DFT results

MACE-MPA-0 (machine-learned potential) run on ZrFe6Si3Ge3 [P3m1] (remark: not the ground state) finished: transverse sound velocity v_t of the polycrystalline aggregate = 3.577 km s⁻¹, Debye temperature derived from elastic moduli = 502.1 K